Simulation summary

SevenNet-l3i5 (machine-learned potential) gives monoclinic Fe2Co3Sb4 (Cm, monoclinic) a formation enthalpy of -0.09 eV atom⁻¹. DFT (r2SCAN) gives monoclinic Ca2YAgSe4 (P2/m, monoclinic) an average volume per atom of 25.2 Å³/atom. PBEsol+DMFT predicts that V_Mn (q = 0) in rhombohedral HgMnF6 (R-3, rhombohedral) (calculated in a cell of 32 atoms) has a maximum PM-phase persistent d-shell moment of 2.957 Bohr magnetons and an instantaneous d-shell moment (maximum over sites) of 3.119 Bohr magnetons. DFT (r2SCAN) gives the (100) surface of Pb3O4 (Pbam) (13.6 Å film) an E_surf of 0.32 J/m^2. r²SCAN+SOC predicts that Ag substituting for Mg in MgZrSb2 (P-3m1) (1 in 9) has a near-Fermi-level density of states (DOS, window half-width ≈ 0.4 eV) of 0.304 states/eV per atom. hybrid DFT (HSE06) gives the (001) surface of tetragonal ZnAs2 (P43212, tetragonal) (19.3 Å thick) an ionisation energy of 5.07 eV. hybrid DFT (HSE06) gives Ba4MgIn (P4/mmm) a calculated band gap E_g of 0.00 eV. hybrid DFT (HSE06) gives Sb_Ti in cubic Cs2TiF6 (Fm-3m, cubic) (on 1 of 4 sublattice sites) a calculated widest band gap in the vicinity of the Fermi level of 4.710 eV, a calculated energy gap between occupied and unoccupied states of 1.720 eV, a total magnetization of the cell of 1 Bohr magnetons and a maximum site-projected spin moment of 0.379 Bohr magnetons. HISS+SOC predicts that the (110) surface of LiZrRhPb (F-43m) (9.2 Å film) has a calculated direct band gap of 0.266 eV. r²SCAN+rVV10 predicts that Cu2MoSe4 (I-42m) has a unit cell dimension a of 5.502 Å, a lattice constant c of 10.73 Å, a mass density of 5.510 g/cc, a mean nearest-neighbour (NN) spacing of 2.374 Å and a mean interlayer d-spacing of 5.366 Å. rev-vdW-DF2 gives a 2D sheet of monoclinic WMo2SnS8 (Pm, monoclinic) (1 ML) a work function φ of 5.74 eV. DFT (r2SCAN) gives Mg_Ni in rhombohedral NiRhF6 (R-3, rhombohedral) (on 1 of 4 sublattice sites) a unit cell dimension a of 4.932 Å, a lattice constant c of 13.49 Å, a ⟨d⟩ from the doped site to its 6 NNs of 1.976 Å and a ΔV/V (per-atom volumes) of 0.795 %. hybrid DFT (HSE06) predicts that Cs2AgPbCl6 (Fm-3m) has an average volume per atom of 31.3 Å³/atom. PBEsol+DMFT predicts that the (100) surface of orthorhombic LaMn2SiN (Cmcm, orthorhombic) (5.7 Å thick) (remark: not the ground state) has a maximum PM-phase persistent d-shell moment of 3.008 Bohr magnetons and an instantaneous d-shell moment (maximum over sites) of 3.308 Bohr magnetons. DFT-PBEsol predicts that Cd4Te2SSe (Cm) has a directionally averaged hole effective mass (harmonic mean) of 0.173 m_e, a maximum zone-centre phonon frequency ω_max of the modelled cell of 247.1 cm-1 and a mixing energy relative to Cd4S3Se and Cd4Te3Se in the Cm structure of 18.74 meV atom⁻¹. DFT (r2SCAN) gives P_As (q = 0) (site 2 of 2) in orthorhombic Ga3PAs2 (C2221, orthorhombic) (calculated in a cell of 24 atoms) a calculated widest band gap in the vicinity of the Fermi level of 1.424 eV and a calculated energy gap between occupied and unoccupied states of 1.424 eV.